Simulation summary

crystal & space group & functional & calculated bandgap [eV] \\
\hline
SnGePAs & R3m & LDA & 0.00 \\